compound	system	theory	distance from Pt to Ga (the 3 nearest Ga) [Å]	distance from Pt to As (the 3 nearest As) [Å]
GaAs (gallium monoarsenide)	interstitial Pt atom (Pt_{i}), neutral	GGA-PBEsol	2.49	2.52